DFT results

LaPtAl4 (space group Cmcm)
functional: r²SCAN
shear modulus: 58.7 GPa
E: 145 GPa
negative ratio of transverse to axial strain: 0.23
density ρ: 6.25 g/cm³
bulk modulus B: 90.4 GPa
elastic anisotropy index Aᵁ: 0.19

V4W5 (space group C2/m)
functional: r²SCAN
V 3d orbital occupancy per atom: 3.9
EF-referenced center of mass of the occupied V 3d partial DOS: -1.58 eV
W 5d orbital occupancy per atom: 5.0
EF-referenced center of mass of the occupied W 5d partial DOS: -2.37 eV

TaF5 (space group C2/c)
functional: r2SCAN+rVV10
atomisation energy per atom including spin-orbit effects: 5.46 eV/atom

Sr3In2As4 (space group C2/m)
functional: r2SCAN+rVV10
computed energy band gap: 0.39 eV